Simulation summary

amorphous Ga-Zn oxide (Ga:Zn = 5:1), Ga atom (neighbours O at 1.89, 1.89 and 1.91 Å; H at 1.84 Å; nearest metal Ga at 2.63 Å; 1.7 Å from the defect) at an O vacancy holding one H (charge 0; as H on metal; the missing O was bonded to 3 Ga; nearest metals Ga at 1.7 Å, Ga at 1.9 Å, Ga at 2.1 Å, Ga at 3.4 Å and Ga at 3.5 Å); r²SCAN (remark: not checked against measurements; a learned potential made the glass; it may ionize in a larger cell; this method's Ga and In couplings were 30 to 70% too small in two measured radicals; the isotropic part lacks core polarization; this form is never the stable one in HSE06); isotropic ⁶⁹Ga hyperfine interaction A<sub>iso</sub>: 838 MHz; ⁶⁹Ga hyperfine tensor eigenvalue closest to zero: 805 MHz; ⁶⁹Ga hyperfine coupling A<sub>yy</sub> (intermediate-magnitude principal value): 809 MHz; largest-magnitude principal component of the gallium-69 hyperfine interaction: 901 MHz